Calculated properties

GGA-PBEsol run on NiFe, slab model of the (110) surface, about 10 Å thick ({110} on the underlying cubic axes), with Mo for the outermost Fe finished: net spin moment = 0.9 μB per atom